Relaxed structures from a DFT study of interstitial B in Bi3SbTe6 (R-3m)

They can include metastable forms and reference structures, such as a clean host or a free molecule. Learned potentials proposed many of the starting structures, and made any amorphous part.

A periodic cell (BBi36Sb12Te72, charge +2, atomic moments summing to 0.6 μB), relaxed in r2SCAN+rVV10:
121
Lattice="-4.3691 -12.6126 10.4233 -13.1074 2.5225 10.4233 -13.1074 -2.5225 -10.4233" pbc="T T T"
Te -15.334 -3.81 -6.678
Te -13.087 -2.508 -3.854
Te -15.314 -6.251 -3.764
Te -17.485 -2.552 -3.795
Te -8.716 -2.551 -3.776
Sb -8.68 -5.064 -2.135
Sb -17.527 -5.045 -2.119
Bi -13.063 -5.015 -2.071
Bi -10.919 -1.3 -2.062
Bi -15.306 -1.238 -2.149
Bi -15.298 -8.821 -2.049
Bi -6.519 -1.263 -2.032
Bi -19.681 -1.23 -2.038
Te -10.735 -3.88 -0.123
Te -17.472 -15.121 -0.008
Te -15.291 -11.332 -0.006
Te -17.458 -7.529 0.004
Te -13.09 -7.533 0.006
Te -19.691 -3.782 -0.029
Te -6.532 -3.792 -0.002
Te -8.743 -0.023 0.013
Te -15.138 -3.556 0.186
Te -13.216 -0.253 0.189
B -14.074 -1.965 1.468
Bi -19.662 -13.853 2.044
Bi -15.289 -13.847 2.031
Bi -21.853 -10.079 2.039
Sb -17.487 -10.071 2.001
Bi -13.121 -10.102 2.012
Bi -24.033 -6.288 2.046
Bi -19.663 -6.293 2.034
Bi -6.521 -6.302 2.047
Bi -26.205 -2.518 2.04
Sb -21.877 -2.509 2.005
Bi -17.644 -2.524 2.003
Sb -4.31 -2.52 2.002
Bi -10.827 -6.452 2.078
Bi -15.318 -6.297 2.059
Bi -8.554 -2.527 2.084
Sb -12.245 -3.015 2.293
Te -15.18 -1.326 3.368
Te -17.486 -12.535 3.739
Te -24.109 -8.857 3.743
Te -19.625 -8.854 3.739
Te -15.363 -8.861 3.731
Te -6.609 -8.863 3.745
Te -21.866 -4.974 3.745
Te -4.348 -4.979 3.744
Te -23.989 -1.283 3.74
Te -21.849 -12.595 3.808
Te -13.118 -12.599 3.795
Te -10.842 -8.936 3.761
Te -8.69 -5.072 3.834
Te -26.216 -5.037 3.807
Te -17.508 -5.028 3.806
Te -19.78 -1.267 3.754
Te -6.422 -1.275 3.759
Te -13.079 -5.235 3.929
Te -10.773 -1.193 3.942
Te -19.611 -11.294 6.612
Te -13.091 -7.595 6.635
Te -21.842 -7.54 6.581
Te -4.351 -7.548 6.604
Te -19.625 -3.768 6.581
Te -23.966 -3.741 6.637
Te -13.108 -0.053 6.645
Te -17.449 0.007 6.603
Te -8.724 0.023 6.602
Te -24.085 -11.296 6.655
Te -15.322 -11.323 6.659
Te -10.852 -11.316 6.69
Te -6.603 -11.304 6.662
Te -26.203 -7.609 6.666
Te -17.444 -7.644 6.656
Te -8.711 -7.618 6.668
Te -10.955 -3.752 6.657
Te -15.208 -3.749 6.665
Te -6.461 -3.735 6.667
Sb -17.486 -10.051 8.292
Bi -19.667 -6.288 8.334
Sb -26.227 -10.08 8.382
Bi -21.864 -10.059 8.358
Bi -13.105 -10.108 8.417
Sb -8.735 -10.091 8.399
Bi -4.371 -10.076 8.36
Bi -24.023 -6.31 8.368
Bi -15.244 -6.301 8.407
Bi -10.921 -6.321 8.38
Bi -6.538 -6.337 8.393
Bi -17.433 -2.508 8.357
Sb -13.101 -2.511 8.381
Bi -8.777 -2.496 8.37
Bi -15.294 1.266 8.37
Bi -10.927 1.269 8.353
Te -26.222 -12.601 10.409
Te -21.852 -12.588 10.39
Te -8.731 -12.604 10.417
Te -15.305 -8.851 10.422
Te -24.022 -8.814 10.406
Te -19.652 -8.792 10.379
Te -10.925 -8.824 10.422
Te -6.553 -8.815 10.417
Te -21.814 -5.041 10.408
Te -17.469 -5.043 10.403
Te -13.101 -5.04 10.401
Te -8.734 -5.032 10.41
Te -15.275 -1.257 10.4
Te -10.92 -1.255 10.4
Bi -24.059 -11.324 12.438
Bi -10.894 -11.313 12.45
Bi -19.71 -11.188 12.438
Sb -21.815 -7.562 12.42
Sb -13.112 -7.546 12.429
Bi -15.312 -11.321 12.5
Bi -17.462 -7.548 12.466
Bi -15.269 -3.766 12.458
Te -17.506 -10.06 14.239
Te -21.88 -10.002 14.176
Te -13.122 -10.016 14.159
Te -15.241 -6.325 14.168
Te -15.228 -8.776 17.078

A periodic cell (BBi18Sb6Te36, charge +1), relaxed in r2SCAN+rVV10:
61
Lattice="-4.3691 -2.5225 -10.4233 8.7383 5.045 -10.4233 0 -15.1351 0" pbc="T T T"
Sb 4.359 -7.573 -18.917
Bi 4.31 0.006 -18.808
Te 2.062 -13.9 -17.151
Te 4.336 -9.985 -17.152
Te 2.302 -6.347 -17.153
Te 4.371 -2.518 -17.038
Te -0.023 -12.71 -14.19
Te 4.286 -12.554 -14.206
Te 2.202 -8.798 -14.236
Te 6.448 -8.788 -14.188
Te 4.37 -5.084 -14.219
Te 0.067 -4.996 -14.231
Te 2.143 -1.229 -14.221
Te 6.616 -1.221 -14.217
Sb -0.002 -15.107 -12.581
Sb 4.383 -7.569 -12.582
Bi -2.211 -11.367 -12.457
Bi 6.519 -11.354 -12.457
Bi -0.007 -7.553 -12.53
Bi -2.185 -3.783 -12.528
Bi 6.594 -3.816 -12.471
Bi 2.23 -3.748 -12.491
Bi 4.356 0.061 -12.472
Bi 2.175 -11.323 -12.436
Te -2.175 -13.891 -10.482
Te 2.153 -13.865 -10.499
Te -0.05 -10.068 -10.45
Te 4.353 -10.06 -10.482
Te 6.535 -6.326 -10.498
Te 6.551 1.258 -10.474
Te 4.409 -2.492 -10.443
Te 8.722 5.001 -10.447
Te -1.893 -6.129 -10.218
Te 1.879 -6.129 -10.231
Te -0.009 -2.863 -10.23
B -0.005 -5.04 -9.44
Sb 4.355 -12.607 -8.489
Bi -2.245 -16.385 -8.399
Bi -0.013 -12.642 -8.416
Bi -2.215 -8.874 -8.388
Bi 2.156 -8.874 -8.398
Bi 6.512 -8.814 -8.414
Bi 4.422 -5.017 -8.42
Bi 2.227 -1.216 -8.42
Bi 6.566 -1.245 -8.403
Sb 0.002 -5.037 -7.097
Te -2.277 -11.438 -6.732
Te 2.253 -11.418 -6.726
Te 4.346 -7.556 -6.658
Te -0.01 -0.01 -6.659
Te 4.386 0.13 -6.726
Te 2.547 -3.566 -6.591
Te -0.029 -7.947 -6.543
Te -2.53 -3.605 -6.544
Te 0.005 -10.179 -3.784
Te 2.113 -6.29 -3.804
Te -0.029 -2.576 -3.806
Te 2.211 1.274 -3.81
Sb -0.04 -5.058 -2.173
Bi 0.011 -12.623 -2.01
Te -0.013 -7.553 -0.054

A periodic cell (BBi36Sb12Te72, charge +1), relaxed in r2SCAN+rVV10:
121
Lattice="-4.3691 -12.6126 10.4233 -13.1074 2.5225 10.4233 -13.1074 -2.5225 -10.4233" pbc="T T T"
Te -15.358 -3.835 -6.698
Te -13.106 -2.501 -3.88
Te -15.36 -6.289 -3.811
Te -17.466 -2.557 -3.772
Te -8.716 -2.541 -3.83
Sb -8.755 -5.056 -2.205
Bi -15.298 -8.825 -2.064
Sb -17.511 -5.07 -2.135
Bi -13.043 -5.029 -2.131
Bi -10.924 -1.338 -2.092
Bi -15.292 -1.247 -2.113
Bi -6.547 -1.285 -2.027
Bi -19.664 -1.234 -2.006
Te -10.735 -3.93 -0.352
Te -15.292 -11.344 -0.015
Te -17.45 -7.547 -0.01
Te -13.076 -7.53 -0.027
Te -19.672 -3.785 -0.02
Te -6.59 -3.791 0.016
Te -8.766 -0.05 0.035
Te -4.375 -0.012 -0.015
Te -15.044 -3.566 0.23
Te -13.161 -0.291 0.241
B -13.943 -2.027 1.564
Bi -19.664 -13.872 2.049
Bi -15.292 -13.846 2.026
Bi -21.842 -10.095 2.041
Sb -17.482 -10.074 1.984
Bi -13.132 -10.082 1.978
Bi -19.645 -6.296 2.031
Bi -15.302 -6.28 2.034
Bi -6.532 -6.306 2.029
Sb -4.34 -2.557 1.95
Bi -26.214 -2.526 2.031
Sb -21.857 -2.502 1.994
Bi -17.579 -2.518 2.01
Bi -10.872 -6.41 2.138
Bi -24.019 -6.288 2.056
Bi -8.655 -2.516 2.159
Sb -12.083 -3.056 2.376
Te -15.141 -1.341 3.398
Te -17.49 -12.539 3.733
Te -24.093 -8.864 3.744
Te -19.611 -8.862 3.737
Te -15.367 -8.869 3.704
Te -10.845 -8.922 3.725
Te -6.614 -8.876 3.727
Te -21.844 -4.981 3.741
Te -4.357 -4.997 3.719
Te -23.987 -1.286 3.733
Te -19.748 -1.28 3.745
Te -6.444 -1.306 3.738
Te -21.86 -12.618 3.798
Te -13.117 -12.583 3.776
Te -26.224 -5.05 3.802
Te -17.476 -5.046 3.788
Te -8.688 -5.098 3.869
Te -13.125 -5.234 3.971
Te -10.803 -1.099 4.074
Te -19.548 -3.84 6.523
Te -19.6 -11.304 6.631
Te -15.321 -11.303 6.639
Te -21.823 -7.551 6.578
Te -4.355 -7.572 6.607
Te -23.981 -3.783 6.556
Te -13.104 -0.06 6.646
Te -17.463 -0.01 6.612
Te -8.685 0.029 6.64
Te -24.065 -11.303 6.67
Te -10.859 -11.333 6.691
Te -6.61 -11.321 6.663
Te -17.44 -7.671 6.677
Te -26.197 -7.623 6.654
Te -13.088 -7.627 6.652
Te -8.709 -7.639 6.666
Te -15.207 -3.761 6.685
Te -10.946 -3.756 6.656
Te -6.458 -3.746 6.678
Sb -17.466 -10.071 8.279
Bi -19.676 -6.268 8.332
Bi -17.484 -2.541 8.339
Sb -26.219 -10.084 8.373
Bi -13.118 -10.13 8.422
Sb -8.75 -10.116 8.396
Bi -4.382 -10.095 8.355
Bi -21.856 -10.05 8.373
Bi -6.541 -6.359 8.399
Bi -24.018 -6.317 8.359
Bi -15.244 -6.334 8.43
Bi -10.921 -6.334 8.368
Sb -13.109 -2.533 8.378
Bi -8.761 -2.5 8.398
Bi -15.305 1.234 8.369
Bi -10.92 1.254 8.364
Te -26.218 -12.606 10.415
Te -21.828 -12.585 10.408
Te -15.289 -8.861 10.435
Te -24.02 -8.816 10.388
Te -19.637 -8.802 10.396
Te -10.921 -8.836 10.425
Te -6.556 -8.837 10.408
Te -17.467 -5.051 10.406
Te -21.835 -5.028 10.396
Te -13.086 -5.044 10.394
Te -8.727 -5.047 10.415
Te -15.277 -1.273 10.403
Te -10.911 -1.262 10.409
Bi -24.045 -11.316 12.448
Bi -10.917 -11.332 12.431
Bi -19.691 -11.205 12.445
Sb -13.098 -7.56 12.429
Sb -21.794 -7.55 12.361
Bi -15.266 -3.783 12.448
Bi -15.314 -11.34 12.542
Bi -17.457 -7.557 12.467
Te -21.873 -9.994 14.16
Te -13.106 -10.006 14.17
Te -15.232 -6.338 14.169
Te -17.501 -10.052 14.261
Te -15.22 -8.79 17.079
Te -17.474 -10.089 20.84

A periodic cell (BBi18Sb6Te36, charge -1), relaxed in r2SCAN+rVV10 with forces of up to 0.19 eV/Å left:
61
Lattice="-4.3691 -2.5225 -10.4233 8.7383 5.045 -10.4233 0 -15.1351 0" pbc="T T T"
Te 4.375 -12.571 -20.814
Sb 4.282 -7.539 -18.86
Bi 4.333 0.043 -18.72
Te 2.096 -13.856 -17.052
Te 4.323 -2.482 -17.005
Te 4.278 -9.85 -16.869
Te 2.366 -6.626 -16.765
B 3.275 -8.345 -15.394
Te 1.505 -9.278 -14.343
Te 6.816 -8.879 -14.336
Te 4.419 -4.878 -14.33
Te 4.353 -12.536 -14.222
Te 0.011 -5.049 -14.204
Te 6.588 -1.184 -14.182
Te 2.096 -1.185 -14.117
Te -0.013 -12.743 -14.044
Sb 4.373 -7.692 -13.508
Bi 2.224 -3.766 -12.487
Sb -0.025 -15.138 -12.351
Bi -2.25 -11.339 -12.39
Bi -2.189 -3.778 -12.446
Bi 6.59 -3.749 -12.444
Bi 4.397 0.045 -12.43
Bi 6.607 3.694 -12.436
Bi 2.202 -11.459 -12.326
Bi -0.074 -7.482 -12.338
Te 8.695 -2.412 -10.455
Te -0.081 -10.116 -10.421
Te 4.41 -10.084 -10.352
Te -2.223 -6.277 -10.387
Te 2.191 -6.267 -10.364
Te 6.544 -6.251 -10.352
Te 4.383 -2.501 -10.421
Te 6.544 1.257 -10.392
Te -2.2 -13.859 -10.344
Te -0.009 -2.546 -10.337
Te 2.193 1.213 -10.327
Bi 2.135 -8.874 -8.521
Sb 4.345 -12.546 -8.406
Sb 0.052 -5.131 -8.418
Bi -2.069 -1.334 -8.362
Bi -0.012 -12.63 -8.322
Bi -2.227 -8.825 -8.303
Bi 6.502 -8.779 -8.349
Bi 4.399 -5.048 -8.296
Bi 2.249 -1.297 -8.298
Bi 6.498 -1.311 -8.262
Te 2.254 -11.369 -6.662
Te 4.21 -7.634 -6.725
Te 0.005 -7.527 -6.667
Te -2.208 -11.352 -6.632
Te 2.128 -3.864 -6.608
Te -2.143 -3.805 -6.625
Te 0.061 -0.037 -6.587
Te 4.38 0.064 -6.601
Te -0.008 -10.073 -3.786
Te 0.039 -2.519 -3.794
Te 2.247 -13.798 -3.673
Te 2.054 -6.229 -3.656
Bi 0.018 -12.576 -1.966
Sb -0.058 -5.038 -1.969

A periodic cell (BBi18Sb6Te36, charge -1), relaxed in r2SCAN+rVV10 with forces of up to 0.13 eV/Å left:
61
Lattice="-4.3691 -2.5225 -10.4233 8.7383 5.045 -10.4233 0 -15.1351 0" pbc="T T T"
Te 4.356 -5.045 -20.79
Sb 4.377 -7.616 -18.828
Bi 4.389 -0.039 -18.775
Te 2.142 -13.888 -17.058
Te 4.393 -10.082 -17.087
Te 2.266 -6.311 -17.092
Te 4.3 -2.557 -17.031
Te 0.035 -5.008 -14.289
Te 4.42 2.544 -14.265
Te 0.004 -12.554 -14.243
Te 2.288 -8.766 -14.221
Te 6.611 -8.82 -14.219
Te 4.429 -5.077 -14.244
Te 2.154 -1.111 -14.222
Te 6.551 -1.173 -14.076
Bi 2.223 -3.685 -12.571
Bi 2.228 -11.322 -12.533
Bi 6.579 -11.328 -12.476
Sb 4.45 -7.574 -12.491
Bi 0.053 -7.523 -12.492
Bi -2.133 -3.774 -12.518
Sb 0.031 -15.109 -12.436
Bi -2.117 -11.347 -12.418
Bi 6.541 -3.803 -12.438
Bi 4.378 0.1 -12.412
Te 4.483 -10.091 -10.569
Te 2.328 -6.211 -10.631
Te 0.049 -2.359 -10.592
Te -2.156 -13.888 -10.368
Te 2.169 -13.798 -10.382
Te 0.026 -10.033 -10.412
Te -2.13 -6.315 -10.41
Te 6.554 -6.336 -10.419
Te -4.331 -2.598 -10.358
Te 4.338 -2.478 -10.428
Te 6.552 1.299 -10.381
Bi 2.245 -8.546 -8.521
Sb 0.203 -5.034 -8.474
Bi 0.031 -12.583 -8.363
Bi -2.297 -8.896 -8.416
Bi 6.54 -8.847 -8.372
Bi 4.433 -5.007 -8.387
Bi 2.154 -1.215 -8.385
Bi 6.51 -1.218 -8.382
Sb 4.303 -12.538 -8.35
Bi -2.139 -1.321 -8.338
B 0.614 -7.06 -7.556
Te -2.287 -11.432 -6.694
Te 2.201 -11.181 -6.715
Te -1.995 -3.94 -6.694
Te 2.196 -3.802 -6.666
Te 4.322 0.116 -6.652
Te 0.006 -15.119 -6.571
Te 4.385 -7.493 -6.614
Te -0.507 -7.948 -6.022
Te 2.268 -13.811 -3.751
Te 0.065 -2.611 -3.794
Te 2.123 -6.277 -3.712
Te 0.032 -10.224 -3.623
Sb 0.041 -4.986 -1.982
Bi 0.056 -12.679 -1.925

A periodic cell (BBi18Sb6Te36, charge -1, atomic moments summing to 1.3 μB), relaxed in r2SCAN+rVV10:
61
Lattice="-4.3691 -2.5225 -10.4233 8.7383 5.045 -10.4233 0 -15.1351 0" pbc="T T T"
Sb 4.422 -7.52 -18.82
Bi 4.381 -0.009 -18.759
Te 2.14 -13.891 -17.074
Te 4.399 -10.015 -17.113
Te 2.29 -6.303 -17.096
Te 4.473 -2.537 -17.06
Te 0.044 -5.001 -14.292
Te 4.432 2.537 -14.286
Te 0.023 -12.628 -14.218
Te 2.293 -8.773 -14.22
Te 6.565 -8.795 -14.215
Te 4.413 -5.09 -14.21
Te 2.151 -1.161 -14.212
Te 6.483 -1.172 -14.096
Bi -2.14 -11.366 -12.456
Bi 2.252 -11.328 -12.535
Bi 6.558 -11.318 -12.469
Bi 0.105 -7.492 -12.484
Sb 4.441 -7.548 -12.492
Bi -2.128 -3.737 -12.544
Bi 2.23 -3.718 -12.537
Bi 6.59 -3.768 -12.389
Sb 0.032 0.005 -12.428
Bi 4.324 0.096 -12.412
Te 0.042 -10.102 -10.52
Te 4.41 -10.071 -10.486
Te -2.202 -6.266 -10.532
Te 2.305 -6.231 -10.505
Te 0.034 -2.448 -10.526
Te -2.153 -13.88 -10.405
Te 2.165 -13.821 -10.375
Te 6.594 -6.312 -10.408
Te -4.342 -2.57 -10.371
Te 4.377 -2.474 -10.416
Te 6.568 1.293 -10.419
Bi -1.973 -8.668 -8.468
Bi 2.033 -8.648 -8.458
Sb 0.042 -5.268 -8.492
Sb 4.325 -12.559 -8.378
Bi 6.517 -8.816 -8.382
Bi 4.394 -5.028 -8.377
Bi -2.156 -1.311 -8.36
Bi 2.164 -1.268 -8.387
Bi 6.622 -1.231 -8.39
Bi 0.005 -12.602 -8.342
B 0.024 -7.429 -7.659
Te -2.189 -11.272 -6.697
Te 2.211 -11.254 -6.69
Te -2.041 -3.905 -6.687
Te 2.115 -3.874 -6.715
Te 4.385 0.088 -6.691
Te 0.006 -15.127 -6.591
Te 4.318 -7.529 -6.639
Te -0.016 -7.558 -5.54
Te 2.271 -13.789 -3.783
Te 0.022 -2.584 -3.779
Te 0 -10.231 -3.705
Te 2.241 -6.213 -3.702
Bi 0.036 -12.679 -1.962
Sb 0.015 -4.993 -1.99
Te 0.014 -7.556 -0.041

A periodic cell (BBi36Sb12Te72, charge -1), relaxed in r2SCAN+rVV10:
121
Lattice="-4.3691 -12.6126 10.4233 -13.1074 2.5225 10.4233 -13.1074 -2.5225 -10.4233" pbc="T T T"
Te -15.381 -3.831 -6.689
Te -15.36 -6.325 -3.876
Te -17.496 -2.555 -3.873
Te -13.08 -2.536 -3.92
Te -8.709 -2.563 -3.813
Bi -13.104 -5.104 -2.207
Sb -17.475 -5.04 -2.156
Bi -15.323 -1.353 -2.158
Bi -15.289 -8.844 -2.065
Sb -8.749 -5.05 -2.123
Bi -10.924 -1.376 -2.086
Bi -19.68 -1.264 -2.085
Bi -6.551 -1.294 -2.024
Te -15.437 -3.842 -0.374
Te -10.749 -3.945 -0.308
Te -15.301 -11.377 -0.062
Te -13.11 -7.59 -0.08
Te -17.418 -7.519 -0.055
Te -17.442 -0.018 -0.063
Te -21.817 -7.561 0.007
Te -8.779 -7.552 -0.027
Te -24.008 -3.794 0.023
Te -19.605 -3.778 -0.033
Te -6.604 -3.807 0.046
Te -21.831 -0.025 -0.029
Te -4.407 -0.029 0.029
Te -8.771 -0.089 0.064
Te -13.111 -0.472 0.427
Bi -17.33 -2.54 1.941
Bi -19.681 -13.879 2.03
Bi -15.265 -13.891 2.023
Bi -21.832 -10.1 2.026
Sb -17.454 -10.091 1.963
Bi -13.109 -10.118 1.996
Bi -19.56 -6.299 1.988
Sb -13.157 -3.915 1.966
Bi -8.854 -2.589 2.019
Bi -26.21 -2.543 2.034
Sb -21.775 -2.546 1.977
Sb -4.419 -2.548 2.018
Bi -24 -6.291 2.073
Bi -6.632 -6.301 2.056
Bi -15.162 -6.241 2.227
Bi -11.04 -6.247 2.213
B -13.141 -1.686 2.42
Te -17.488 -12.555 3.696
Te -15.382 -9.021 3.729
Te -10.87 -8.989 3.73
Te -19.58 -8.861 3.7
Te -21.779 -5 3.728
Te -23.945 -1.314 3.725
Te -19.602 -1.343 3.664
Te -11.264 -1.284 3.689
Te -15.044 -1.236 3.657
Te -21.86 -12.618 3.805
Te -13.087 -12.645 3.753
Te -24.08 -8.879 3.754
Te -6.675 -8.881 3.758
Te -26.22 -5.063 3.822
Te -17.411 -5.024 3.801
Te -4.438 -5.013 3.773
Te -6.627 -1.357 3.752
Te -8.826 -5.071 3.87
Te -13.103 -5.468 4.403
Te -19.518 -3.869 6.509
Te -6.64 -3.847 6.541
Te -24.068 -11.316 6.636
Te -19.587 -11.257 6.565
Te -26.197 -7.654 6.639
Te -4.382 -7.584 6.579
Te -21.819 -7.548 6.575
Te -23.919 -3.8 6.56
Te -17.465 -0.021 6.624
Te -8.758 -0.015 6.582
Te -10.899 -11.36 6.72
Te -15.322 -11.347 6.669
Te -6.648 -11.344 6.686
Te -17.441 -7.67 6.713
Te -8.758 -7.655 6.703
Te -15.21 -3.774 6.748
Te -10.994 -3.772 6.736
Te -13.121 -0.077 6.712
Te -13.106 -7.712 6.774
Bi -21.822 -10.062 8.318
Sb -17.509 -10.096 8.28
Bi -17.512 -2.55 8.345
Bi -8.712 -2.537 8.336
Sb -26.224 -10.101 8.363
Sb -8.764 -10.112 8.425
Bi -4.393 -10.083 8.359
Bi -24.036 -6.313 8.38
Bi -19.713 -6.263 8.36
Bi -6.522 -6.292 8.363
Bi -15.32 1.234 8.416
Bi -10.922 1.23 8.386
Bi -13.153 -10.206 8.489
Bi -10.919 -6.359 8.454
Bi -15.277 -6.344 8.49
Sb -13.11 -2.54 8.467
Te -24.022 -8.853 10.368
Te -6.585 -8.86 10.382
Te -19.64 -8.845 10.379
Te -13.116 2.508 10.423
Te -15.319 -8.858 10.466
Te -10.94 -8.862 10.467
Te -17.513 -5.037 10.459
Te -13.107 -5.042 10.467
Te -15.328 -1.27 10.477
Bi -24.009 -11.366 12.409
Bi -19.658 -11.263 12.43
Sb -21.868 -7.565 12.407
Bi -10.94 -11.375 12.503
Bi -15.325 -11.309 12.514
Sb -13.114 -7.576 12.472
Bi -17.507 -7.55 12.483
Bi -15.303 -3.777 12.505
Te -21.876 -10.032 14.138
Te -17.517 -10.06 14.25
Te -13.122 -10.033 14.215
Te -15.266 -6.362 14.2
Te -15.243 -8.822 17.085

A periodic cell (BBi36Sb12Te72, charge -1), relaxed in r2SCAN+rVV10:
121
Lattice="-4.3691 -12.6126 10.4233 -13.1074 2.5225 10.4233 -13.1074 -2.5225 -10.4233" pbc="T T T"
Te -13.11 -2.529 -10.402
Te -15.366 -3.824 -6.653
Te -13.092 -2.502 -3.886
Te -15.327 -6.27 -3.785
Te -17.467 -2.583 -3.779
Te -8.699 -2.582 -3.807
Bi -10.932 -1.242 -2.156
Bi -15.289 -8.831 -2.07
Sb -8.728 -5.086 -2.08
Bi -13.067 -5.025 -2.094
Bi -19.676 -1.286 -2.07
Bi -15.269 -1.253 -2.083
Bi -6.563 -1.283 -2.055
Sb -17.458 -5.046 -2.039
Te -10.834 -3.748 -0.16
Te -13.077 -7.548 -0.063
Te -15.246 -3.791 -0.068
Te -15.299 -11.36 -0.037
Te -17.517 -7.592 -0.046
Te -24.021 -3.779 0.039
Te -19.677 -3.802 -0.049
Te -21.844 -0.008 -0.014
Te -4.394 -0.017 0.026
Te -6.607 -3.767 0.093
Te -8.759 -0.074 0.082
Bi -15.408 -6.388 1.867
Bi -19.684 -13.875 2.048
Bi -15.254 -13.86 2.031
Sb -17.487 -10.139 2.003
Bi -13.066 -10.071 2.001
Bi -19.695 -6.292 2.031
Bi -10.901 -6.05 1.974
Sb -21.814 -2.514 2.011
Bi -17.418 -2.541 1.975
Sb -12.893 -2.522 2.008
Sb -4.378 -2.538 2.047
Bi -21.843 -10.103 2.078
Bi -24.057 -6.306 2.054
Bi -6.609 -6.287 2.069
Bi -26.196 -2.53 2.085
Bi -8.682 -2.518 2.125
B -12.515 -4.555 2.935
Te -15.396 -8.896 3.637
Te -17.484 -12.566 3.749
Te -10.914 -8.785 3.684
Te -17.501 -5.068 3.69
Te -15.169 -1.391 3.675
Te -19.669 -1.296 3.711
Te -21.865 -12.623 3.835
Te -13.089 -12.596 3.784
Te -24.11 -8.88 3.77
Te -19.597 -8.857 3.752
Te -6.67 -8.878 3.756
Te -26.229 -5.06 3.846
Te -21.847 -4.977 3.761
Te -4.419 -5.008 3.781
Te -23.944 -1.28 3.759
Te -10.973 -1.295 3.841
Te -6.514 -1.298 3.83
Te -8.777 -5.045 3.901
Te -13.814 -5.409 4.357
Te -21.811 -7.569 6.542
Te -24.087 -11.325 6.641
Te -19.584 -11.301 6.629
Te -26.2 -7.632 6.645
Te -17.405 -7.551 6.592
Te -4.378 -7.583 6.598
Te -23.921 -3.756 6.608
Te -19.632 -3.73 6.625
Te -17.47 -0.002 6.646
Te -8.761 -0.023 6.606
Te -15.312 -11.274 6.651
Te -10.88 -11.339 6.701
Te -6.628 -11.329 6.69
Te -13.095 -7.716 6.749
Te -8.794 -7.667 6.666
Te -11.07 -3.794 6.685
Te -6.524 -3.764 6.661
Te -13.126 -0.081 6.703
Te -15.314 -3.643 6.826
Bi -21.841 -10.078 8.33
Bi -6.61 -6.357 8.312
Bi -19.667 -6.304 8.321
Sb -26.228 -10.096 8.375
Sb -17.5 -10.117 8.414
Sb -8.758 -10.135 8.43
Bi -4.379 -10.084 8.398
Bi -15.351 -6.357 8.397
Bi -23.979 -6.317 8.35
Bi -10.976 -6.347 8.435
Bi -8.782 -2.553 8.372
Bi -10.928 1.234 8.395
Bi -15.318 1.254 8.401
Bi -13.111 -10.148 8.488
Bi -17.531 -2.482 8.48
Sb -13.155 -2.524 8.465
Te -17.478 -12.479 10.255
Te -21.769 -5.085 10.288
Te -21.84 -12.609 10.364
Te -6.596 -8.853 10.407
Te -24.026 -8.827 10.376
Te -19.669 -8.836 10.398
Te -8.77 -5.071 10.413
Te -10.929 -8.859 10.483
Te -15.314 -8.829 10.452
Te -17.499 -5.047 10.462
Te -13.114 -5.048 10.481
Te -15.311 -1.237 10.505
Bi -19.629 -11.38 12.428
Bi -24.016 -11.336 12.449
Sb -21.886 -7.515 12.426
Bi -15.308 -11.355 12.492
Bi -10.936 -11.358 12.493
Bi -17.516 -7.585 12.479
Sb -13.127 -7.565 12.46
Bi -15.304 -3.785 12.493
Te -21.846 -10.026 14.119
Te -17.519 -10.115 14.24
Te -13.157 -10.052 14.198
Te -15.274 -6.359 14.193
Te -15.249 -8.812 17.098
